Within PBEsol on HSE06 geometries, the (V_{Y}–N_{O}) defect complex in cubic Y2O3 (charge -3, spin 1/2, on the Y site with 6 O at a mean 2.28 Å, about C1 symmetry, nucleus: O with 3 Y at 2.13 to 2.23 Å, 3.25 Å from the atom with the most spin) is found to have an a_iso(¹⁷O) of -2.26 MHz, an anisotropic ¹⁷O hyperfine coupling constant b (A∥ = a + 2b) of -3.07 MHz, a CQ(¹⁷O) of -1.22 MHz and a net unpaired spin inside the atomic Voronoi polyhedron of 0.021 electrons. Within r²SCAN, Sb on Ga's site in Ga7AlAs8 (space group F-43m) (an ordered alloy, on the 4a site with 4 As neighbours at a mean 2.46 Å) is found to have a no. of unpaired electrons for defect charge +2 of 0.0, a no. of unpaired electrons for defect charge +1 of 1, a no. of unpaired electrons for defect charge 0 of 0.0 and a Sb site-projected magnetic moment inside the PAW augmentation sphere, defect charge +1 of 0.09 μ_B. Within HSE06 on r2SCAN geometries, an In atom (neighbours O at 2.10, 2.10, 2.22, 2.34 and 2.43 Å; H at 1.82 Å; nearest metal In at 3.23 Å; 1.82 Å from the defect) at interstitial H (charge -1; as H on metal; nearest metals In at 1.8 Å, In at 1.9 Å, Ga at 2.8 Å, In at 3.1 Å and In at 3.4 Å) in amorphous In-Ga-O with In:Ga = 3:1 (remark: such values missed their lab check, which had only other elements; a learned potential made the glass; usually not the lowest form at this charge) is found to have a ¹¹⁵In quadrupolar coupling constant C_Q of -294 MHz and a quadrupolar asymmetry parameter ηQ of 0.82. N on C's site with added H near the interface of SiO2 on the polar faces of 4H-SiC (3.9 Å into the 4H-SiC from interface 1, the Si face, (0001), of 4H-SiC against SiO2) was studied in HSE06 (remark: one site in one model; the passivant doesn't stay bonded at the defect; its depth differs with its charge; not checked against measurements), where its hydrogen binding energy referenced to the isolated atom (εF = E_VBM of 4H-SiC, positive if favorable) equals 1.32 eV. Within HSE06-D3(BJ)//r2SCAN+rVV10 with a CCSD(T) cluster correction, the etch step (*N)3Si(NH2) + HCl(g) → (*N)2SiCl(NH2) + *NH (HCl breaking the Si-N back bond) on β-phase Si3N4 (10-10) surface functionalized with NH2 at 4.5 groups/nm² and NH at 4.5 groups/nm² (1.32 nm² cell) (remark: not checked against measurements; a proton is already shared or passed in the adsorbed state) is found to have an adsorption energy E_ads before reaction (negative = exothermic) of -1.38 eV. Cleavage on the (100) plane of InAs (space group F-43m) (with a stepped cut in a cell of 6.11 × 6.11 Å) was studied in HSE06 on r2SCAN geometries (remark: not checked against measurements; the clean faces are a reconstruction, which may need heat to form; may depend on the slab's thickness), where its relaxed cleavage energy (sum over both faces, most stable structure found in r2SCAN) equals 1.422 J/m². The point defect Pd_{Si} in 4H-SiC (4H polytype, hexagonal (h) Si site, charge +2, no free-carrier scattering, 1e20 defects/cm³, 300 K, relaxation-time approximation) was studied in PBEsol (partly with r2SCAN force constants) + T-matrix and Boltzmann transport (remark: the same calculation in r2SCAN missed its lab check on dopants that give free carriers; the defect's scattering is probably a little low; from a small supercell, whose images affect the defect strongly), where its frequency below which phonons carry 50% of the heat equals 2.6 THz and its Λph at 50% cumulative κph equals 1000 nm. Within LC-ωPBE, near-interface V_O, SiO2 on the polar faces of GaN (3.0 Å into the amorphous SiO2 from interface 1, the Ga face, (0001), of GaN against SiO2, total charge 0, reaction: among the atoms of Si-Si + a free H atom, a step that breaks Ga-O and forms Si-H) (remark: one path at one site in one model; not checked against measurements) is found to have a product-state energy relative to the neutral site and a H atom in vacuum of -1.60 eV. Within LDA, 8-formula-unit perovskite CaTiO3 supercell with 1 K for Ca and 1 Nb for Ti (one quasi-random cell, stress-free, space group P1, pseudocubic axes a ≤ b ≤ c) (remark: the same calculation in PBEsol on the r2SCAN+rVV10 structure missed its lab check) is found to have a high-frequency dielectric constant along a of 6.26, an optical dielectric constant along the b axis of 6.19 and an optical-frequency dielectric constant for E ∥ c of 6.24. W (bcc) sigma-5 (310)[001] symmetric tilt boundary containing H (most stable site, one solute atom per 0.79 nm²) was studied in r²SCAN, where its minimum H-W distance from the solute equals 1.95 Å, its Bader charge of the hydrogen solute equals -0.46 e and its Voronoi atomic volume of segregated H equals 10.8 Å^3. Within HSE06, the (S_{C}–Al_{C}) defect complex in diamond (C) (charge 0, spin 1/2, about Cs symmetry, nucleus: C with 4 C at 1.51 to 1.58 Å, 2.43 Å from the atom with the most spin, mean of 2 alike) is found to have an isotropic ¹³C hyperfine coupling constant of 25.0 MHz, an anisotropic ¹³C HFC A_aniso (A∥ = A_iso + 2A_aniso) of -0.80 MHz, a net unpaired spin inside the atomic Voronoi polyhedron of 0.011 electrons and a l = 0 projected spin population in the atom's PAW sphere of 0.003 electrons. Within HSE06, an O vacancy holding one H (charge 0; as H on metal; the missing O was bonded to 1 In, 1 Ga and 1 Zn; nearest metals Zn at 1.7 Å, Ga at 1.8 Å, In at 2.3 Å, Zn at 3.4 Å and Zn at 3.5 Å) in amorphous In-Ga-Zn-O (In:Ga:Zn = 5:1:6) (remark: not checked against measurements; a learned potential made the glass; it may ionize in a larger cell) is found to have an energy above the average of the two neighbouring charge states (positive values indicate a form that is never stable) of 0.83 eV. Within r²SCAN, a Zn atom (bonded to 4 O; 3.94 Å from the defect) at interstitial H (charge +1; as a hydroxyl; nearest metals Zn at 2.4 Å, Zn at 2.4 Å, Zn at 2.6 Å, Ga at 2.8 Å and Zn at 2.8 Å) in amorphous In-Ga-Zn-O (In:Ga:Zn = 1:3:6) (remark: such values missed their lab check; a learned potential made the glass; includes a lasting rearrangement of the glass) is found to have a C_Q (e²qQ/h) of ⁶⁷Zn of -19.3 MHz and a quadrupolar asymmetry parameter ηQ of 0.88. Within r2SCAN on HSE06 geometries, the (Zn_{In}–N_{O}) defect complex in bixbyite In2O3 (charge -1, spin 1/2, on the In site with 6 O at a mean 2.19 Å, about C1 symmetry, nucleus: In with 1 N at 2.16 Å and 5 O at 2.18 to 2.24 Å, 2.16 Å from the atom with the most spin) (remark: the isotropic part lacks core polarization) is found to have an isotropic hyperfine coupling constant a_iso for ¹¹⁵In of -202 MHz and a ¹¹⁵In anisotropic HF coupling A_aniso (A∥ = A_iso + 2A_aniso) of -3.63 MHz. the conversion of HF + Si(OH)3(Ge(GeH3)3) to SiF(OH)3 + GeH(GeH3)3 in water (undissociated molecules at 1 mol/L in pure water, no explicit solvent) was studied in r2SCAN-D4/SMD//B3LYP-D4 (remark: checked against only a few measurements; the continuum hydrates HF too weakly), where its ΔrG(25 °C) equals -134.9 kJ/mol. Within harmonic transition-state theory on r2SCAN+rVV10//rev-vdW-DF2, the reaction (CH3)2NNH2* → N(CH3)2* + NH2* on Rh(111) precovered with 3.0 PF3 per nm² (1.01 nm² cell) (remark: the same calculation in rev-vdW-DF2 missed its lab check on clean surfaces' barriers; the layer rearranges into a higher form than its reference, and a lower one may exist; any barrier to entering the layer is left out; the slab's lower magnetic state isn't used; may be too fast, as any rise to the separated fragments isn't counted) is found to have a common logarithm of the reaction probability per surface collision from the gas phase at 300 °C, layer blocking not included of 0.0. ion-pair production in the gas phase (e + FeCl(CO)3 → CO⁺ + FeCl(CO)2⁻ + e) was studied in CCSD(T)//ωB97X-D3(BJ) (remark: not checked against measurements; some of this molecule's thresholds have a large triples correction; a ground state's spin is unsure), where its minimum energy thermochemically required for the reaction at 0 K equals 12.75 eV. Na on Ga's site in zinc-blende GaAs (space group F-43m) (charge -1, spin 1/2, about C3v symmetry, nucleus: Na with 4 As at 2.65 to 2.68 Å, part of the defect, 2.68 Å from the atom with the most spin) was studied in DD-PBE0 on HSE06 geometries, where its sodium-23 electric quadrupole coupling constant eQV_zz/h equals 0.79 MHz and its net unpaired spin inside the atomic Voronoi polyhedron equals 0.060 electrons. An O atom (neighbours Ga at 1.86 Å (which has 4 O), Ga at 1.86 Å (4 O), Ga at 1.97 Å (4 O); 2.4 Å from the defect) at an O vacancy (charge 0; the missing O was bonded to 3 Ga; nearest metals Ga at 1.4 Å, Ga at 1.6 Å, Ga at 2.0 Å, Ga at 2.8 Å and Zn at 3.1 Å) in amorphous Ga-Zn-O with Ga:Zn = 5:1 was studied in r2SCAN ΔSCF (remark: not checked against measurements; a learned potential made the glass), where its O 1s chemical shift in binding energy, referenced to the average of all O sites in the defect-free film equals 0.19 eV. Si3H8 on silicon-terminated tetragonal MoSi2(112) with a pre-existing PF3 coverage of 4.0 per nm² (1.24 nm² cell) was studied in rev-vdW-DF2 (remark: this method missed its lab check on clean surfaces; the surface itself rearranges; the layer rearranges into a lower form than its reference; an adsorbed state may be short-lived; the layer has a lower arrangement that the search missed; the search may have missed a lower arrangement of the layer), where its energy of adsorption (negative = exothermic) equals -0.53 eV and its change in adsorption energy relative to the clean surface (positive = weaker binding) equals 0.02 eV. the reaction SiH3N(CH3)2* → N(CH3)2* + SiH3* on Si-terminated NiSi2(111) precovered with 3.5 N(CH3)2 per nm² (1.15 nm² cell) was studied in harmonic transition-state theory on RPBE//rev-vdW-DF2 (remark: the layer rearranges into a higher form than its reference, and a lower one may exist; may be too fast, as any rise to the separated fragments isn't counted), where its common logarithm of the reaction probability per surface collision from the gas phase at 300 °C, layer blocking not included equals -34.4. W(CO)6 adsorbate on an unpassivated Si0.5Ge0.5(100) substrate, p(2×2) buckled-dimer reconstruction (coverage 0.82 per nm², intact) was studied in rev-vdW-DF2//r2SCAN+rVV10 (remark: the same calculation in r2SCAN+rVV10 missed its lab check; one random arrangement of the alloy), where its adsorption energy, defined as E(adsorbate/surface) − E(surface) − E(free adsorbate) equals -0.44 eV. An O atom (bonded to 2 Ga and 1 Zn; 4.00 Å from the defect) at an O vacancy (charge 0; the missing O was bonded to 1 In, 1 Ga and 1 Zn; nearest metals Ga at 1.5 Å, In at 1.6 Å, Zn at 2.2 Å, Ga at 3.3 Å and Ga at 3.6 Å) in amorphous In-Ga-Zn oxide (In:Ga:Zn = 1:4:1) was studied in LAK on r2SCAN geometries (remark: such values missed their lab check; a learned potential made the glass), where its ¹⁷O NMR quadrupolar coupling parameter C_Q equals 4.17 MHz. (N, F) co-doped SrZrO3 perovskite (1 N and 1 F on O sites per 8 f.u.) (lowest arrangement found, stress-free, space group P1, pseudocubic axes a ≤ b ≤ c) was studied in LDA (remark: not checked against measurements; includes local shifts around the defects), where its mean Zr polar displacement along the a axis equals 0.010 Å, its mean polar off-centring of zirconium along the b axis equals 0.007 Å and its average Zr polar off-centering along c equals 0.001 Å.